First-principles data

We ran r²SCAN+U on the (001) surface of Co11CuO11F [C2/m] (on: cation) and found that its energy of adsorption of CO at a metal or metalloid ion site is -1.15 eV, its energy of adsorption of H2O at a metal or metalloid ion site is -0.81 eV and its relative energy of adsorption ΔEad(CO) − ΔEad(H2O) at a surface metal or metalloid ion is -0.33 eV.
We ran r²SCAN+U on the (101) surface of MoNiSr2O6 [I4/m] and found that its energy of adsorption of CO at a metal or metalloid ion site is -0.65 eV.